Computed values

orthorhombic F<sub>4</sub>MgZn (Cmmm), neutral H interstitial, under -2% of biaxial strain in the (001) plane ({001} on the underlying tetragonal axes), 24-atom cell, from the pure elements / optB86b-vdW (remark: doubtful: it includes the strain energy of another functional's geometry) / defect formation enthalpy ΔH<sub>f</sub> 2.95 eV
hexagonal AgLa<sub>3</sub>S<sub>7</sub>Si (P6<sub>3</sub>), neutral native La interstitial, 24-atom cell, from the pure elements / PBEsol / defect formation enthalpy ΔH<sub>f</sub> 1.09 eV
orthorhombic Al<sub>3</sub>Mg (Cmmm), neutral Al antisite on the Mg site, 32-atom cell, Mg-rich / PET-OMat-S (machine-learned potential) / defect formation enthalpy ΔH<sub>f</sub> -0.12 eV
monoclinic HfSi<sub>8</sub>Ti<sub>7</sub> (Pm), neutral Ti-site vacancy (site 6 of 7), 32-atom cell, from the pure elements / PBE / defect formation enthalpy ΔH<sub>f</sub> 3.29 eV